{"compound": "θ-Al2O3", "space_group": "#12", "system": "point defect N_O, most stable geometry for each charge state", "method": "r2SCAN", "remark": "the supercell may bias an open shell's anisotropy; not checked against measurements", "slope of the defect formation energy versus biaxial strain in the (001) plane (tensile positive) for charge state 0 [meV/%]": -85, "formation energy change per unit tensile strain under [100] uniaxial stress, defect charge 0 [meV/%]": -28}
{"compound": "InGaZnO4", "space_group": "#10", "system": "point defect Os_Ga, ordered-cation model, ground-state structure for each q", "method": "r2SCAN", "remark": "the supercell may bias an open shell's anisotropy; not checked against measurements", "sensitivity of the defect formation energy to biaxial tensile strain in the (001) plane, charge state +3, electron chemical potential at the VBM [meV/%]": 53, "dE^f/dε under [100] uniaxial tension, charge state +3, E_F = E_V [meV/%]": -12}